With rVV10, we obtain for SnWS2Se2 (P3m1, trigonal) a formation energy from the elements of -0.3 eV per atom. With PET-MAD-S 1.6+D3(BJ) (machine-learned potential), we obtain for zinc oxide (F-43m, cubic) a vL (polycrystal) of 5.894 km s⁻¹, a transverse acoustic velocity vT in polycrystalline form of 2.573 km s⁻¹ and a Debye temperature derived from elastic moduli of 381.4 K. Experiment gives ZnO (P63mc) a longitudinal speed of sound of 6.33 km/s, a transverse speed of sound of 2.84 km/s (293 K) and a Debye temperature of 416 K.